We ran HSE on N in an interstitial position in monoclinic HfO2 (space group P21/c) (M_tot = 0 μ_B at q = -1, M_tot = 1 μ_B at q = -2) (remark: one charge is never the lowest (negative U); such energies were too low in their lab check) and found that its vertical photoionisation energy for electron release from charge state -2 is 4.27 eV.